Simulation summary

1. MnZnTe2 (space group Cm): DFT (PBE) largest spin moment on one atom 4.032 μB
2. Mn₃PtCo₂Sb₃ (space group P3m1, #156): DFT-LDA (remark: doubtful: it includes the strain energy of another functional's geometry) energy of formation 0.05 eV/atom